We ran transition-state theory on optB88-vdW//r2SCAN+rVV10 on the reaction O-H* + Ru(EtCp)2 → O-Ru(EtCp)* + EtCpH (Ru(EtCp)2 = bis(ethylcyclopentadienyl)ruthenium) at a full inhibitor layer of phenylphosphonic acid (bound by PhPO3H2 + OH* → PC6H6O3* + H2O; 3.4 per nm²) on non-crystalline SiO2 with 4.1 surface OH groups per square nanometer (in-plane cell area 1.45 nm², pressure of the gas 10 Pa) (remark: not checked against measurements; a structure isn't fully relaxed; from a constrained structure, not a true saddle; one patch of a glass that a learned potential made; the final products' energy is unknown; the slab has a lower form; with estimated vibrations) and found that its lg(r_net / s⁻¹) per site, competing pathways excluded, T = 150 °C is -113.9, its lg(r_net / s⁻¹) per site, competing pathways excluded, T = 250 °C is -92.8 and its lg(r_net / s⁻¹) per site, competing pathways excluded, T = 350 °C is -78.4.